First-principles data

Compound, Symmetry, System, Theory, Remark, Result
GaAs, F-43m, "lattice As atom given an initial recoil energy, PKA bonded to 4 Ga, 144-atom supercell, T = 0 K, recoil about 3° off [-1-1-1] and 3° from the direction to a bonded neighbor, impact parameter 0.1 Å with the Ga atom 2.5 Å ahead, single trajectory at a PKA energy of 10.9 eV", r²SCAN, not checked against measurements, trajectory's peak potential energy above that of the defect-free crystal 8.94 eV
C, Fd-3m, "lattice C atom given an initial recoil energy, PKA bonded to 4 C, 184-atom supercell, T = 0 K, recoil about 3° off [100] and 52° from the direction to a bonded neighbor, impact parameter 0.2 Å with the C atom 3.5 Å ahead, single trajectory at a PKA energy of 32.6 eV", r²SCAN molecular dynamics, -, potential energy increase ΔU with respect to the ideal lattice after 23.96 fs 29.26 eV; potential energy increase ΔU with respect to the ideal lattice after 37.95 fs 27.74 eV; potential energy increase ΔU with respect to the ideal lattice after 53.38 fs 25.30 eV; potential energy increase ΔU with respect to the ideal lattice after 80.5 fs 24.54 eV; potential energy increase ΔU with respect to the ideal lattice after 121.67 fs 23.88 eV